Simulation summary

* amorphous InGaZnO4 quenched at 270 K/ps, O atom (neighbours Ga at 1.81 Å (which has 4 O), In at 2.07 Å (6 O), In at 2.26 Å (6 O)), defect-free, quenched sample 1, 1 eV broadening, energy scale calibrated to ZnO's measured peak: LAK with a full core hole on r2SCAN geometries (remark: not checked against measurements; a learned potential made the glass) O K-edge σ_abs at peak 1 of 2 1.01 Mb, σ_abs at O K-edge peak 2 of 2 0.77 Mb